First-principles data

r²SCAN predicts that Ga₂In₂As₃Sb [P3m1] has a density of states within about 0.2 eV of the Fermi level of 0.022 states/eV per atom, a shear modulus (Hill average) of 32.46 GPa, a Young's modulus (Hill average) of 82.18 GPa, an elastic constant C11 of 104.2 GPa, an elastic constant C12 of 40.01 GPa and an elastic constant C13 of 27.74 GPa.
r²SCAN-L predicts that ScPd₆In₂ [P6̄2m] has a density of states within about 0.2 eV of the Fermi level of 0.409 states/eV per atom.
PBEsol predicts that Sc6MgZnO2 [Fm-3m] (+0.8% biaxial strain in the (110) plane) has a density of states within about 0.2 eV of the Fermi level of 0.482 states/eV per atom, an energy relative to the unstrained cell of 1.493 meV/atom and a mean in-plane stress, positive in tension of 1.746 GPa.
PBEsol gives LaCdPb [P6₃mc] a density of states within about 0.2 eV of the Fermi level of 0.683 states/eV per atom, a shear modulus (Hill average) of 28.53 GPa, a Young's modulus (Hill average) of 72.83 GPa, an elastic constant C11 of 94.45 GPa, an elastic constant C12 of 44.57 GPa and an elastic constant C13 of 37.16 GPa.